Computed values

m-zirconium oxide, Sr-for-Zr substitution complexed with a Ta-for-Zr substitution, charge -2, spin 1/2, about C1 symmetry, nucleus: Zr with 7 O at 1.99 to 2.32 Å, 3.92 Å from the atom with the most spin / hybrid DFT (HSE06) (remark: hardly checked against measurements for such a metal; the isotropic part lacks core polarization) / axial hyperfine parameter b of ⁹¹Zr (defined by A∥ = a + 2b) 1.16 MHz
ordered Hf0.5Zr0.5O2 (Pc), C-for-O substitution complexed with a C-for-O substitution, polar orthorhombic phase, Hf and Zr in alternate (001) planes, charge +1, spin 1/2, on the O site with 2 Hf and 2 Zr at a mean 2.19 Å and the O site with 2 Hf and 2 Zr at a mean 2.19 Å, about C1 symmetry, nucleus: Zr with 6 O at 1.97 to 2.43 Å and 2 C at 2.28 to 2.32 Å, 2.28 Å from the atom with the most spin / DD-PBE0 on HSE06 geometries (remark: hardly checked against measurements for such a metal; this charge is never the stable one; the orbital term is left out, and may be large; the isotropic part lacks core polarization) / axial hyperfine parameter b of ⁹¹Zr (defined by A∥ = a + 2b) -6.54 MHz